Q: What does PBEsol+DMFT give for Re2CoSn3 (space group Cmmm)?
A: The largest local d moment surviving at long times in the paramagnet is 0.400 μ_B, the largest instantaneous d-electron local moment is 1.423 μ_B and the ratio of the quasiparticle effective mass to the band mass is 1.308.